First-principles data

ScB4N5 (space group I-4) by r2SCAN => reciprocal of the direction-averaged inverse hole effective mass 1.578 m₀, G_H 150.8 GPa, modulus of elasticity (Hill average) 387.6 GPa, single-crystal elastic constant C11 465.6 GPa, single-crystal elastic constant C12 210.8 GPa
Ga2AlP3 (gallium aluminum phosphide) (space group Cm, #8), (010)-plane biaxial strain: +2%, cell clamped out of plane by WC => reciprocal of the direction-averaged inverse hole effective mass 0.287 m₀
La2Al2Pb3Ge (space group P3m1), +1.6% uniaxial strain along [11-20] by PBEsol => lattice parameter a 4.828 angstrom, cell parameter along the c axis 10.80 angstrom, crystallographic density D_x 7.717 g/cm3, mean nearest-neighbour (NN) spacing 2.930 angstrom, minimum first-shell coordination distance d_min of Pb 2.804 angstrom, maximum distance from Pb to its first-shell neighbors 2.867 angstrom
TiSeO (space group P31, #144), in the GeSeO lattice by PET-MAD-S 1.6 (machine-learned potential) => single-crystal elastic constant C11 9.93 GPa, single-crystal elastic constant C12 4.85 GPa, single-crystal elastic constant C13 1.80 GPa, single-crystal elastic constant C33 57.21 GPa, single-crystal elastic constant C44 1.13 GPa
B1 CaO, -1.2% uniaxial strain parallel to [110] by PBE0 => calculated minimum direct band gap 6.440 eV [measured: unstrained CaO (NaCl type, Fm-3m): smallest direct gap = 6.88 eV (single crystal, 2 K, direct gap at X point)]
ZrNiAuSi2 (space group I-4m2), on the lattice of ZrNiCuSi2 by AM05 => density of states within about 0.2 eV of the Fermi energy 0.332 states/eV per atom
W-Mn compound WMn2 (space group Fd-3m, #227) by r2SCAN => lattice parameter a 6.633 angstrom, crystallographic density D_x 13.37 g/cm3, mean nearest-neighbour (NN) spacing 2.480 angstrom
ZrIrAs (space group P4/nmm) by HSE06 => density of states within about 0.2 eV of the Fermi energy 0.337 states/eV per atom
Ga7Ge5 (space group Cm) by optB86b-vdW (remark: doubtful: it includes the strain energy of another functional's geometry) => E_f 0.1 eV/atom
MgMoN2 (magnesium molybdenum nitride) (space group P63mc, #186) by WC => calculated VBM–CBM gap 0.2 eV
Sc3CoCu2 (space group P4/mmm) by PBEsol => density of states within about 0.2 eV of the Fermi energy 0.726 states/eV per atom, maximum atom-resolved spin moment 0.550 Bohr magnetons, spin-orbit-induced magnetic anisotropy energy (positive for an easy axis) 0.004 meV per atom, magnetocrystalline anisotropy energy per unit volume (positive values favor an easy axis) 0.035 MJ/m³, orbital magnetic moment μ_L of the most magnetic species 0.033 Bohr magnetons
SeS (space group C2) by LDA (remark: doubtful) => electron band mass 0.55 m₀
ZrAl3-type Pd3In (space group I4/mmm), +1% biaxial strain in the (001) plane by r2SCAN => lattice parameter a 4.130 angstrom, cell parameter along the c axis 15.13 angstrom, crystallographic density D_x 11.17 g/cm3, mean nearest-neighbour (NN) spacing 2.796 angstrom, minimum first-shell coordination distance d_min of Pd 2.792 angstrom, maximum distance from Pd to its first-shell neighbors 2.920 angstrom
Ca-Pt-Au compound CaPt2Au4 (space group I4/mmm, #139), +2.4% [110] uniaxial strain, lateral dimensions fixed by HISS => calculated VBM–CBM gap 0.0 eV
Hf-Pd compound HfPd (space group P4/nmm, #129), -3% isotropic strain within the (110) plane by optB88-vdW => density of states within about 0.2 eV of the Fermi energy 0.775 states/eV per atom, mean Fermi velocity ⟨v_F⟩ 3.001 10⁵ m/s
K2PdS2 (space group Cmc21) by HSE06 (remark: doubtful: it includes the strain energy of another functional's geometry) => relative energy vs. the Immm polymorph 14.29 meV per atom
Ti3PbO (titanium lead oxide) (space group Pm-3m, #221), in the Ti3SnO lattice by optB88-vdW => density of states within about 0.2 eV of the Fermi energy 1.152 states/eV per atom, spin polarization near the Fermi level -11.33 %, maximum atom-resolved spin moment 0.668 Bohr magnetons
Ta-Ti-Cr-Fe compound Ta4TiCrFe2 (space group P4/mmm, #123) by r²SCAN+SOC => density of states within about 0.2 eV of the Fermi energy 0.564 states/eV per atom, maximum atom-resolved spin moment 1.320 Bohr magnetons, largest orbital moment magnitude on any atom 0.025 Bohr magnetons
Mg-La-Co compound MgLa2Co2 (space group Cmmm, #65), -1.2% uniaxial strain parallel to [001] by PBEsol => magnetization M 0.3 Bohr magnetons per atom
NbPd2CoSi4 (niobium palladium cobalt silicide) (space group Pm, #6) by PET-OMat-S (machine-learned potential) => lowest Γ-point phonon frequency excluding acoustic modes (imaginary reported as negative) 86.71 cm^-1
Pt-Co-Al compound Pt4CoAl5 (space group P4/mmm, #123) by mBEEF (remark: doubtful: it includes the strain energy of another functional's geometry) => E_f -1.0 eV/atom
ScFeC2 (space group Amm2) by HSE03 => density of states within about 0.2 eV of the Fermi energy 0.365 states/eV per atom, spin polarization near the Fermi level -56.87 %, maximum atom-resolved spin moment 2.195 Bohr magnetons
Pb3CdSe4 (lead cadmium selenide) (space group P4/mmm, #123), +2% isotropic strain within the (100) plane by r²SCAN-L => calculated minimum direct band gap 0.688 eV
Sr-Eu-Mg compound SrEu3Mg4 (space group P4/mmm, #123) by HSE06 => single-crystal elastic constant C13 15.15 GPa, single-crystal elastic constant C33 30.03 GPa, single-crystal elastic constant C44 20.27 GPa, maximum atom-resolved spin moment 7.143 Bohr magnetons, Poisson's ratio from the Hill-averaged bulk and shear moduli 0.222, longitudinal wave speed c_L in a polycrystal 3.210 km s⁻¹
Ga2InSb3As6 (space group P3m1, #156) by r²SCAN-L (remark: doubtful: it includes the strain energy of another functional's geometry) => E_f 0.0 eV/atom
C23H11F5O2S2 (space group P-1), at 1 GPa by rVV10 => calculated VBM–CBM gap 1.5 eV
CuS (copper sulfide) (space group F-43m, #216) by r2SCAN => crystallographic density D_x 4.606 g/cm3, mean nearest-neighbour (NN) spacing 2.237 angstrom, lattice parameter a 5.166 angstrom, minimum nearest-neighbour distance for Cu 2.237 angstrom [measured: CuS (P63/mmc): density = 4.6 g/cm³ (288 to 298 K); CuS (zincblende, F-43m): a = 5.387 Å (film, electron diffraction)]
PdPt2LaCa2Ge3 (space group Amm2, #38) by vdW-DF-cx => calculated VBM–CBM gap 0.0 eV
C4H9NO2Se (space group P-1, #2) by r²SCAN+D3(BJ)-ATM => E_f -0.4 eV/atom
tI16-B2CO by HSE06 => calculated VBM–CBM gap 4.3 eV
CaGd3Cd12 (space group P-6m2) by PBEsol => calculated VBM–CBM gap 0.0 eV
ordered Cs2Se0.25S0.25Te0.5 (space group P2/m, #10) by PET-OMat-S (machine-learned potential) (remark: without LO-TO splitting) => highest Γ-point phonon frequency 124 cm^-1